DFT results

TiN (100), bare, reaction [C7H8N]* + Ru(EtCp)2 → EtCp* + [C7H8N]Ru(EtCp) (Ru(EtCp)2 = bis(ethylcyclopentadienyl)ruthenium) at a full inhibitor layer of p-toluidine (bound by toluidine → C7H8N* + ½ H2; 5.6 per nm²), 1.78 nm² surface unit cell / rev-vdW-DF2//r²SCAN+rVV10 (remark: not checked against measurements; a surface atom is drawn up, over an unknown barrier; an inhibitor lifts off the surface, over an unknown barrier; from a constrained structure, not a true saddle; its electronic state is in doubt) / apparent activation energy relative to the separated reactants: 8.21 eV / Ea from the adsorbed state: 8.72 eV
a-HfO2 with an OH site density of 6.7 sites/nm², tetrakis(dimethylamido)hafnium adsorbed on a full inhibitor layer of benzotriazole (bound by benzotriazole + OH* → C6H4N3* + H2O; 4.2 per nm²), 1.19 nm² surface unit cell / transition-state theory on r²SCAN+rVV10 (remark: not checked against measurements; one patch of a glass that a learned potential made; with estimated vibrations) / activation energy for molecular desorption from the Arrhenius equation at 250 °C: 0.74 eV / log10 of the attempt frequency for molecular desorption in s⁻¹ at 250 °C: 19.1 / log10(k_des/s⁻¹) for molecular desorption at 150 °C: 10.2 / log10(k_des/s⁻¹) for molecular desorption at 250 °C: 11.9 / log10(k_des/s⁻¹) for molecular desorption at 350 °C: 13.1
hydroxylated hexagonal La2O3(0001), with 10.0 OH per nm², tetrakis(dimethylamido)hafnium adsorbed on a full inhibitor layer of butanethiol (bound by BuSH + OH* → C4H9S* + H2O; 5.8 per nm²), 1.20 nm² cell / r²SCAN+rVV10 (remark: the slab has a lower form; the surface has many forms, and lower ones may exist) / d_min(N_molecule–H_inhibitor): 2.54 Å / Δz of the precursor's Hf from the undisturbed layer's top heavy atom, positive above it: 3.3 Å / total Bader charge of the adsorbed molecule: 0.01 e
wurtzite CoO(0001) with 5.7 bridging OH per nm² (a model of cobalt's native oxide), reaction Ru(EtCp)2 → C14H17Ru* + H* (by C-H scission, and then H2O leaves to the gas; Ru(EtCp)2 = bis(ethylcyclopentadienyl)ruthenium) at a full inhibitor layer of 3-hexyne (bound by hexyne + H* → C6H11*; 2.8 per nm²), 1.40 nm² cell / r²SCAN+rVV10 (remark: not checked against measurements) / energy of the adsorbed products relative to the separated reactants: 1.26 eV / energy of the separated products relative to the separated reactants: 2.00 eV
bare W(110), tetrakis(tert-butoxo)hafnium adsorbed on a full inhibitor layer of butanethiol (bound by BuSH → C4H9S* + ½ H2; 6.1 per nm²), 1.48 nm² cell / optB88-vdW//r²SCAN+rVV10 (remark: not checked against measurements) / molecular ΔE_ads (negative for binding): -0.92 eV
a-Al2O3 with an OH site density of 7.2 sites/nm², reaction O-H* + MoO2Cl2 → O-MoO2Cl* + HCl at a full inhibitor layer of (dimethylamino)dimethyl(octyl)silane (bound by SiMe2(nOct)(NMe2) + H* → SiC10H23* + C2H7N; 2.7 per nm²), 1.11 nm² surface unit cell / rev-vdW-DF2//r²SCAN+rVV10 (remark: not checked against measurements; one patch of a glass that a learned potential made; the slab has a lower form) / energy of the separated products relative to the separated reactants: 0.25 eV
bare Cu(111), HfCl4 adsorbed on a full inhibitor layer of diethyl disulfide (bound by Et2S2 → 2 C2H5S*; 2.7 per nm²), 1.48 nm² cell / transition-state theory on rev-vdW-DF2//r²SCAN+rVV10 (remark: not checked against measurements; with estimated vibrations) / log10(k_des/s⁻¹) for molecular desorption at 150 °C: 12.8
(2×2) oxygen-covered Ru(0001) surface (¼ ML in threefold hcp sites), HfCl4 adsorbed on a full inhibitor layer of (dimethylamino)trimethylsilane (bound by SiMe3(NMe2) → SiC3H9* + C2H6N*; 1.1 per nm²), 1.76 nm² surface unit cell / rev-vdW-DF2//r²SCAN+rVV10 (remark: not checked against measurements; the inhibitors move aside, over an unknown barrier) / molecular ΔE_ads (negative for binding): -1.80 eV